Computed values

LaAs2 (P21/c), (001) surface, 20.3 Å film by DFT-HSE06 -> surface energy 1.00 J/m²
(001) MnIr₂Ni₆ surface (P1̄, no. 2), 10.8 Å film by DFT-HSE06 (remark: not the ground state; doubtful: it includes the strain energy of another functional's geometry) -> surface energy 1.88 J/m²
(010) In₂TeMoO₈ surface (Cmmm, no. 65), 10.4 Å film by DFT-r2SCAN -> surface energy 0.48 J/m²
(101) Ti₄RhCo surface (P4/mmm, no. 123), 11.4 Å film by DFT-r2SCAN -> surface energy 2.47 J/m²
Bi3AsSe2 (C2/c), (010) surface, 20.7 Å film by DFT-PBEsol -> surface energy 0.39 J/m²
(010) Fe₃B surface (Pnma, no. 62), 13.0 Å film by HSE12s (remark: doubtful: it includes the strain energy of another functional's geometry) -> surface energy 1.99 J/m²
(0001) Mg₃YZn₃ surface (P6₃/m, no. 176), 9.1 Å film by PET-OMat-S (machine-learned potential) -> surface energy 0.76 J/m²
Y3PtPd2Sn3 (P-62m), (10-10) surface, 19.3 Å film by BEEF-vdW (remark: doubtful: it includes the strain energy of another functional's geometry) -> surface energy 1.24 J/m²